DFT results

With DFT-r2SCAN, we obtain for AgF2Li (R-3m) an energy of formation of -2.1 eV/atom.